FSG (SiOF) with 7 at.% F (modeled as Si36F8O68), reaction Si-F + HBr → Si-Br + HF of one molecule with one Si-F bond, at one 1.58 Å bond picked for a low product, with the attacked Si bonded to 1 F and 3 O, and the leaving F to 1 Si, in the product / r2SCAN+rVV10 (remark: the glass is a bond-switching model) / distance between the attacked Si and the Br of the molecule 2.18 angstrom
hydrogenated amorphous silicon nitride (SiN:H) with 20% H (modelled as Si44N62H26), reaction Si-H + HBr → Si-Br + H2 of one molecule with one Si-H bond, at one 1.48 Å bond picked for a low transition state, with the attacked Si bonded to H at 1.48, N at 1.74, N at 1.75 and N at 1.78 Å, and the leaving H to 1 Si, in the product / r2SCAN+rVV10 (remark: the glass is a bond-switching model) / distance between the attacked Si and the Br of the molecule 2.24 angstrom